Simulation summary

* Ca5S4Se (C2/m), (010) surface, 8.0 Å film: DFT (PBEsol) E_vac − E_CBM 2.37 eV
* NaCuZnSnS4 (I-4, No. 82): hybrid DFT (HSE06) average volume per atom 22.4 Å^3/atom